Simulation summary

Formula, Case, Method, Remark, Result
isolated slab with 5 metal-atom layers built from bulk ferroelectric Pca21 ZrO2 in the (111) orientation, "bulk polarization along c, 1×2 supercell, OH⁻ on the positive termination and H⁺ on the negative one, each at a coverage of 1 per 92 Å² cell", r²SCAN+rVV10, not checked against measurements, mean M–(μ_2-O) bond distance on the face with negative bound charge 2.00 Å; mean net atomic charge from Bader analysis for oxygen bonded to 2 cations on the face at the negative end of the polarisation -1.26 e; mean M–(μ_3-O) bond distance on the face with negative bound charge 2.15 Å; mean net atomic charge from Bader analysis for oxygen bonded to 3 cations on the face at the negative end of the polarisation -1.34 e; mean M–(μ_4-O) bond distance on the face with negative bound charge 2.20 Å; mean net atomic charge from Bader analysis for oxygen bonded to 4 cations on the face at the negative end of the polarisation -1.34 e
vacuum-separated HfO2 (100) slab containing 6 cation planes and constructed from the antipolar orthorhombic structure (space group Pbca), "Miller indices referred to a 10.0 × 5.2 × 5.0 Å cell, under +3% biaxial strain, clean surfaces", r²SCAN+rVV10, not checked against measurements; it may have no barrier to the lower form; only metastable, mean cation–O bond length for 2-coordinate O at the surface 1.97 Å; average net atomic charge (Bader) of surface oxygen with 2 cation neighbors -1.21 e; mean cation–O bond length for 4-coordinate O at the surface 2.25 Å; average net atomic charge (Bader) of surface oxygen with 4 cation neighbors -1.37 e
isolated slab with 8 metal-atom layers built from bulk ferroelectric Pca21 Hf0.5Zr0.5O2 in the (011) orientation, "1 H2O adsorbed for every 37 Å² of each face, alternately stacked Hf and Zr planes, polar direction parallel to c", r²SCAN+rVV10, not checked against measurements; it may have no barrier to the lower form; only metastable, mean M–(μ_2-O) bond distance on the face with negative bound charge 2.03 Å; mean net atomic charge from Bader analysis for oxygen bonded to 2 cations on the face at the negative end of the polarisation -1.27 e; mean M–(μ_3-O) bond distance on the face with negative bound charge 2.09 Å; mean net atomic charge from Bader analysis for oxygen bonded to 3 cations on the face at the negative end of the polarisation -1.30 e; average cation–OH bond length for 1-fold coordinated OH on the negative polar surface 1.95 Å; mean net charge from Bader analysis of OH with 1 cation neighbour on the polarisation's negative face -0.62 e